Calculated properties

formula & space group & system & functional & remark & result \\
\hline
V5Zn2 & I4/mmm & - & r2SCAN & - & antiferromagnetic transition temperature 659 K; Weiss temperature -427 K; width of the magnon spectrum 676 meV \\
AlGaN$_{2}$(0001)/CuTe interface & - & - & r2SCAN & - & interface energy per unit area 1.17 J/m2 \\
amorphous As16In8Te76 & - & - & r2SCAN with HSE06's shift & - & calculated Tauc optical gap 0.780 eV \\
InGaN (18.75% In)/In$_{0.25}$Al$_{0.5}$Ga$_{0.25}$N heterojunction, (0001) orientation, at the in-plane lattice constant of In$_{0.1875}$Ga$_{0.8125}$N & - & - & HSE06+SOC & this method failed a lab check: barrier for holes & VBM of In$_{0.1875}$Ga$_{0.8125}$N relative to In$_{0.25}$Al$_{0.5}$Ga$_{0.25}$N 0.257 eV \\
rhombohedral AsBiHf$_{2}$ & R3m, No. 160 & - & r2SCAN & - & density of states at the Fermi level with spin-orbit coupling 0.07 per eV per atom \\
Ta2NbO6 & P42/mnm & - & r2SCAN shifted to the HSE06 gap & - & index of refraction at 589 nm 2.93 \\
tetragonal FeHfIr$_{4}$Zn$_{2}$ & P4/mmm, No. 123 & - & r2SCAN & - & Hf-site V$_{zz}$ -0.73 ×10²¹ V/m²; magnitude of e²qQ/h at the Hf site 59.7 MHz; highest nuclear quadrupole resonance frequency of hafnium 12.8 MHz; Fe-site V$_{zz}$ 0.17 ×10²¹ V/m² \\
monoclinic CrFe$_{5}$Ni$_{6}$ & C2/m, No. 12 & - & r2SCAN+SOC & - & Cr orbital moment for magnetization along [302] -0.002 μ_B; m$_{orb}$(Cr) for M ∥ b -0.003 μ_B \\
orthorhombic B$_{2}$Co$_{6}$Ge & Immm, No. 71 & - & r2SCAN+SOC & - & MAE per unit volume 0.13 MJ/m³; magnetocrystalline anisotropy energy 0.012 meV per magnetic atom; μ₀H_a 0.33 T; magnetic hardness parameter κ 0.41; upper bound on (BH)_max 173 kJ/m³ \\
Mo(110)/Si$_{3}$N$_{4}$(10−10) (α-silicon nitride structure) & - & - & r2SCAN+rVV10 & this method failed its lab check & work of separation (WoS) 3.04 J/m2; work of adhesion (capped at twice the metal surface energy) 3.04 J/m2; contact angle θ 96 ° \\
monoclinic Ba$_{2}$GeSn$_{2}$ & C2/m, No. 12 & - & r2SCAN & - & stiffness matrix element C$_{44}$ 11.8 GPa; stiffness matrix element C$_{66}$ 6.6 GPa; stiffness matrix element C$_{25}$ 3.5 GPa \\
tetragonal AlCFeMn$_{2}$ & P4/mmm, No. 123 & - & r2SCAN+SOC & - & m$_{orb}$(Mn) for M ∥ [0.10 0.10 1] 0.013 μ_B; m$_{orb}$(Fe) for M ∥ [0.10 0.10 1] 0.055 μ_B; Mn orbital moment for magnetization along [1 −1 0] 0.011 μ_B; Fe orbital moment for magnetization along [1 −1 0] 0.039 μ_B \\
trigonal Mg$_{5}$Sb$_{4}$Sr & P-3m1, No. 164 & - & r2SCAN+SOC & The undoped crystal's own electrons and holes change the coefficient by 10 μV/K or more up to 10¹⁸ per cm³ at 600 K and up to 10¹⁹ at 900 K, and the second set's often at heavier doping and lower temperature too. Those values hang on the gap, and on giving electrons and holes the same relaxation time. r2SCAN usually makes a gap too narrow. HSE06 gives these bands a gap of 0.71 eV & number density of carriers of each sign without doping at 300 K 3.9e+13 cm^-3 \\
tetragonal As$_{4}$BeSn$_{2}$Zn & I-4, No. 82 & - & r2SCAN & - & m$_{pol}$ (holes) 0.29 m₀ \\
monoclinic BiCa$_{2}$IrO$_{6}$ & P2$_{1}$/c, No. 14 & - & r2SCAN & - & total m$_{s}$ (with SOC) 1.10 μB per formula unit \\
monoclinic CFe$_{2}$Ga$_{2}$Y$_{2}$ & C2/m, No. 12 & - & r2SCAN+SOC & - & MAE per unit volume 0.80 MJ/m³ \\
trigonal ordered Mg$_{0.8}$Cd$_{0.2}$Se & P3m1, No. 156 & holes & HSE06+SOC & - & thermopower at 600 K for a doping level of 1e+18 cm⁻³ 490 μV/K; thermopower at 600 K for a doping level of 1e+19 cm⁻³ 297 μV/K; thermopower at 600 K for a doping level of 1e+20 cm⁻³ 146 μV/K; thermopower at 600 K for a doping level of 1e+21 cm⁻³ 51 μV/K \\
monoclinic F$_{8}$La$_{2}$Sr & Cm, No. 8 & electrons as charge carriers & HSE06+SOC & - & thermopower at 600 K for a doping level of 1e+18 cm⁻³ -561 μV/K; thermopower at 600 K for a doping level of 1e+19 cm⁻³ -364 μV/K; thermopower at 600 K for a doping level of 1e+20 cm⁻³ -179 μV/K; thermopower at 600 K for a doping level of 1e+21 cm⁻³ -53 μV/K \\
triclinic NiO$_{2}$Se & P1, No. 1 & - & r2SCAN+U & - & 1D u$_{rms}$(Ni) at 298 K 0.099 Å; 1D u$_{rms}$(Se) at 298 K 0.097 Å; 1D u$_{rms}$(O) at 298 K 0.110 Å \\
MnP-type CoP & - & - & r2SCAN+SOC & - & m$_{orb}$(Co) for M ∥ b 0.003 μ_B; Co orbital magnetic moment (spin quantization axis along c) 0.003 μ_B \\
tetragonal CoCuGaZn & P4mm, No. 99 & - & r2SCAN & With all its spins parallel, the crystal lies 20 meV per spin above this order in r2SCAN, which is far less than in the model. So its spins don't follow the model, and none of these values can be relied on & Weiss temperature -137 K \\
RbNa2HgF8 & P-1 & - & r2SCAN & - & Hg-site V$_{zz}$ 4.73 ×10²¹ V/m²; EFG asymmetry parameter η at the Hg site 0.37; magnitude of e²qQ/h at the Hg site 44.2 MHz; highest nuclear quadrupole resonance frequency of mercury 22.6 MHz \\
cubic AlCrIrRu & F-43m, No. 216 & - & r2SCAN & - & width of the magnon spectrum 35 meV \\
orthorhombic AuTi$_{5}$Zn$_{6}$ & Immm, No. 71 & 197Au Mössbauer spectrum & r2SCAN & - & Mössbauer quadrupole splitting of gold 1.39 mm/s; Au-site V$_{zz}$ 12.8 ×10²¹ V/m²; EFG asymmetry parameter η at the Au site 0.36 \\
Na5Tb4Si4O16F & I-4 & at 300 K & r2SCAN & - & heat-capacity-weighted anharmonic phonon linewidth as a percentage of frequency 3.3 \\
glassy Cu$_{0.51}$Nb$_{0.23}$Si$_{0.26}$ & - & - & r2SCAN & a learned potential made the glass; the density missed its lab check & mean coordination by solid-angle shells 11.970; mean bond length by solid-angle shells 2.666 Å \\
monoclinic ordered Cd$_{0.5}$Zn$_{0.5}$Te$_{0.75}$Se$_{0.25}$ & C2, No. 5 & - & r2SCAN+rVV10 & - & 1D u$_{rms}$(Cd) at 298 K 0.141 Å; 1D u$_{rms}$(Zn) at 298 K 0.131 Å; 1D u$_{rms}$(Te) at 298 K 0.117 Å; 1D u$_{rms}$(Se) at 298 K 0.115 Å \\
Rh(001)/LiTaO$_{3}$(11−20) (lithium niobate type) & - & - & r2SCAN+rVV10 with HSE06 band edges & - & n-type Schottky barrier 1.92 eV \\
tetragonal MnPt$_{3}$Sc$_{2}$Si$_{4}$ & P-4m2, No. 115 & - & r2SCAN+SOC & - & orbital magnetic moment of manganese with spins along the a axis 0.047 μ_B; m$_{orb}$(Sc) for M ∥ b 0.007 μ_B; m$_{orb}$(Mn) for M ∥ b 0.045 μ_B \\
GaAl3N4 & Pmn21 & - & r2SCAN & signs depend on the cell's orientation & electro-optic tensor element r$_{42}$ -0.35 pm/V; electro-optic tensor element r$_{51}$ -0.34 pm/V \\
orthorhombic Fe$_{3}$Ni$_{5}$ & Cmmm, No. 65 & - & r2SCAN+SOC & - & MAE per unit volume 0.049 MJ/m³; magnetocrystalline anisotropy energy 0.0034 meV per magnetic atom; μ₀H_a 0.074 T; magnetic hardness parameter κ 0.15; upper bound on (BH)_max 93 kJ/m³ \\
Lu$_{2}$Ti$_{2}$O$_{7}$(110) (Fd-3m)/FeSe$_{2}$(010) (Pnnm) heterojunction & - & - & r2SCAN+rVV10 with HSE06 band edges & - & VBM of Lu$_{2}$Ti$_{2}$O$_{7}$ relative to FeSe$_{2}$ -2.34 eV; CBM of Lu$_{2}$Ti$_{2}$O$_{7}$ relative to FeSe$_{2}$ 0.38 eV \\